{"compound": "Ru(0001), with a quarter layer of O in hcp hollows (2×2)", "system": "C atom (bonded to 2 H and 2 C; one of 2 alike) of intact adsorbed BuNH2, coverage 0.99 per nm²", "method": "r²SCAN ΔSCF on r²SCAN+rVV10 geometries", "remark": "not checked against measurements", "initial-state part of the C 1s shift (relative to C bonded to 2 H and 2 C in gaseous BuNH2, a mean over 2 such atoms, after adding the adsorbate-free surface's work function) [eV]": 1.03}